[r²SCAN+rVV10] a-SiO2 with 4.1 surface OH sites per nm², band of the rock of CH3 bonded to N (the 3rd highest in wavenumber of 3 such; 4 modes per cell) at the reacting site before the step O-H* + O-Hf(C5H5)(NMe2)2* → (O)2Hf(C5H5)(NMe2)* + HNMe2 (earlier: HfCp(NMe2)3 binds at O-H and loses NMe2 as HNMe2), cell covering 1.5 square nanometres (remark: one small patch, and a learned potential made the glass): share of the named motion in the band = 79 %